Task: estimate the PBE0-D3(BJ)//ωB97X-D3(BJ) result for gaseous CoCp(CO)(thf) (name: carbonyl(cyclopentadienyl)(tetrahydrofuran)cobalt) (remark: not checked against measurements).
Answer: anion vertical detachment energy (the anion is in loosely held pieces) 1.53 eV

Task: estimate the CCSD(T)//ωB97X-D3(BJ) result for gaseous ZnEt2(OH2) (name: aquadiethylzinc) (remark: not checked against measurements; the ion is at best metastable).
Answer: anion vertical detachment energy (the anion is in loosely held pieces) 0.63 eV

Q: What does r2SCAN-D4//ωB97X-D3(BJ) give for gaseous HfCl4(NCMe) (name: (acetonitrile)tetrachlorohafnium) (remark: not checked against measurements)?
A: The anion vertical detachment energy (the anion is rearranged) is 3.51 eV.

Q: What does B2GP-PLYP-D3(BJ)//ωB97X-D3(BJ) give for gaseous BMe3(SMe2) (name: (dimethyl sulfide)trimethylboron) (remark: not checked against measurements; the ion is at best metastable)?
A: The anion vertical detachment energy (the anion is in loosely held pieces) is 3.03 eV.

Q: What does B2GP-PLYP-D3(BJ)//ωB97X-D3(BJ) give for gaseous MoCl3(NCMe)2 (name: bis(acetonitrile)trichloromolybdenum) (remark: not checked against measurements; a ground state's spin is unsure)?
A: The anion vertical detachment energy (the anion is in loosely held pieces) is 3.02 eV.

Q: What does B2GP-PLYP-D3(BJ)//ωB97X-D3(BJ) give for gaseous CrCp(CO)2(NO) (name: dicarbonyl(cyclopentadienyl)(nitrosyl)chromium) (remark: not checked against measurements)?
A: The anion vertical detachment energy is 1.96 eV.